[r2SCAN] monoclinic K1 La1 S4 Si1 (space group P2₁/m), uniaxially strained by -0.5% along [100] (remark: doubtful): hole effective mass (harmonic mean over directions) = 0.717 m₀
[PBEsol] Ta3WC2 (space group P3m1): volume = 13.3 Å³/atom
[WC] orthorhombic Fe2 Ga1 O4 (space group Imma), under biaxial strain of -1% in the (100) plane: magnetic moment per atom = 0.07 Bohr magnetons per atom; vs observed: unstrained Fe2 Ga1 O4 (spinel, Fd-3m): saturation moment per atom = 0.667 μB (slowly cooled)
[PET-OMAD-S (machine-learned potential)] Si7C3 (space group R3m): volume = 13.4 Å³/atom
[HSE06@PBE] cubic hafnium(IV) nitride (space group I4̄3d): calculated energy band gap = 2.10 eV; vs observed: band gap = 1.8 eV (cubic (c-Hf3N4))
[PBE+D3(BJ)] trigonal Al4 S1 Se2 Te1 (space group P3m1): formation energy = -0.59 eV atom⁻¹
[PBE] rhombohedral Br1 P1 Sb1 Tl1 (space group R3m), under biaxial strain of -0.8% in the (0001) plane: DOS within ~0.2 eV of EF = 0.129 states/eV per atom
[PBE] triclinic As1 Nb4 P3 (space group P1): volumetric mass density = 6.834 g/cc, mean nearest-neighbour distance = 2.544 angstrom, cell parameter a = 6.224 angstrom, cell length b = 6.752 angstrom, c-axis length = 6.755 angstrom